Calculated properties

formula, functional, remark, result
Mo₀.₇₅W₀.₂₅Te₂/MoTeSe heterobilayer, HSE06 with r2SCAN's spin-orbit shift, -, calculated band gap of MoTeSe 1.59 eV; calculated band gap of Mo₀.₇₅W₀.₂₅Te₂ 1.33 eV
Sc₃InN(100) contact on Ag₂SiS₃(001), r2SCAN+rVV10 with HSE06 band edges, this method failed a lab check: a barrier's change between two metals on one substrate, Schottky barrier to the conduction band 0.712 eV; Schottky barrier to the valence band 1.80 eV
"AgAlS₂(110) with a CdF₂(110) overlayer, lattice match 3", r2SCAN+rVV10, -, ideal work of separation 1.27 J m⁻²; closest atomic contact across the interface 1.71 Å; interface dipole -1.47 eV
CdS₀.₁₂₅Te₀.₈₇₅/Cd₀.₅₆₂₅Mg₀.₄₃₇₅Se₀.₁₈₇₅Te₀.₈₁₂₅ heterojunction grown on CdTe(110), HSE06 + spin-orbit coupling, -, barrier height for electrons going from CdS₀.₁₂₅Te₀.₈₇₅ to Cd₀.₅₆₂₅Mg₀.₄₃₇₅Se₀.₁₈₇₅Te₀.₈₁₂₅ 0.366 eV; barrier height for holes going from CdS₀.₁₂₅Te₀.₈₇₅ to Cd₀.₅₆₂₅Mg₀.₄₃₇₅Se₀.₁₈₇₅Te₀.₈₁₂₅ 0.293 eV; calculated band gap of CdS₀.₁₂₅Te₀.₈₇₅ 1.06 eV; calculated band gap of Cd₀.₅₆₂₅Mg₀.₄₃₇₅Se₀.₁₈₇₅Te₀.₈₁₂₅ 1.72 eV
"TiSi(001) with a Sn(100) overlayer, lattice match 2", r2SCAN+rVV10, -, ideal work of separation 1.62 J m⁻²; closest atomic contact across the interface 2.75 Å; contact potential difference Φ(Sn) − Φ(TiSi) 0.187 eV
Re(0001) with a Mg(0001) overlayer, r2SCAN+rVV10, -, ideal work of separation 2.74 J m⁻²; closest atomic contact across the interface 2.72 Å; contact potential difference Φ(Mg) − Φ(Re) -1.20 eV
NaBr(110) with a Hf₃Ge₂(110) overlayer, r2SCAN+rVV10, this method failed a lab check: work of separation, ideal work of separation 0.910 J m⁻²
Fm-3m LaTe(100) on F-43m CdS(110), r2SCAN+rVV10, -, closest atomic contact across the interface 2.74 Å; interface dipole -1.50 eV
InP(100) with a Rb₂P₃(111) overlayer, r2SCAN+rVV10, -, ideal work of separation 0.572 J m⁻²; closest atomic contact across the interface 2.67 Å; interface dipole -2.10 eV
P3121 Te(10-10) on C2/m Ga4GeO8(001), r2SCAN+rVV10, -, ideal work of separation 0.369 J m⁻²; closest atomic contact across the interface 2.91 Å; interface dipole -0.461 eV
SnO(001)/c-BN(110) heterojunction, r2SCAN+rVV10 with HSE06 band edges, -, barrier height for holes going from SnO to BN 2.19 eV; barrier height for electrons going from BN to SnO -3.36 eV
BiOCl/GaS heterobilayer, r2SCAN+rVV10 with HSE06 band edges, this method failed a lab check: barrier for holes, barrier height for holes going from GaS to BiOCl 1.37 eV
P-3m1 Ta2C(0001) on Pn-3m Cu2O(111), r2SCAN+rVV10, this method failed a lab check: work of separation, ideal work of separation 3.95 J m⁻²
PtSeS/PdS₂ heterobilayer, r2SCAN+rVV10 with HSE06 band edges, -, barrier height for electrons going from PdS₂ to PtSeS -0.484 eV
Sn₃Ta on top of HfO₂, r2SCAN with HSE06 band edges, a learned potential made the glass; doubtful, Schottky barrier to the valence band 3.71 eV
Al₀.₅La₀.₅O₁.₂₉N₀.₁₄ on 4H-SiC, r²SCAN, a learned potential made the glass, ρ (insulator) 4.87 g cm⁻³; electronic contribution to the insulator's dielectric constant 3.64
PtTe2 on MoSeTe, r2SCAN+rVV10, -, binding energy between the layers 15.5 meV/Å²; d_interlayer 3.85 Å; interface dipole 0.133 eV
"BaSrTi₂O₆(100) [perovskite (110)] with a Pd(100) overlayer, lattice match 3", r2SCAN+rVV10, -, closest atomic contact across the interface 2.00 Å; interface dipole 1.10 eV
LaIn₀.₅Lu₀.₅O₃/Ba₀.₅Pb₀.₅ZrO₃ heterojunction grown on LaSc₀.₇₅Lu₀.₂₅O₃(001), a dielectric-dependent hybrid + spin-orbit coupling, -, barrier height for holes going from LaIn₀.₅Lu₀.₅O₃ to Ba₀.₅Pb₀.₅ZrO₃ -0.234 eV; calculated band gap of LaIn₀.₅Lu₀.₅O₃ 5.92 eV; calculated band gap of Ba₀.₅Pb₀.₅ZrO₃ 4.18 eV
cubic CdSe(100) with a VN(100) overlayer, r2SCAN+rVV10, -, closest atomic contact across the interface 2.38 Å; interface dipole -0.572 eV
CsCl(110) with a Sc₃InN(100) overlayer, r2SCAN+rVV10, this method failed a lab check: work of separation, ideal work of separation 0.382 J m⁻²
monoclinic Ga₂O₃(100) with a LiI(100) overlayer, r2SCAN+rVV10, -, ideal work of separation 0.258 J m⁻²; closest atomic contact across the interface 2.13 Å; interface dipole 0.751 eV
InSb(110)/SrSe(100) heterojunction, r2SCAN+rVV10 with HSE06 band edges, -, barrier height for holes going from InSb to SrSe 1.43 eV; barrier height for electrons going from SrSe to InSb -1.42 eV
La₂O₂Te(101)/hexagonal MoTe₂(0001) heterojunction, r2SCAN+rVV10 with HSE06 band edges, -, barrier height for holes going from La₂O₂Te to MoTe₂ 0.657 eV; barrier height for electrons going from MoTe₂ to La₂O₂Te 2.07 eV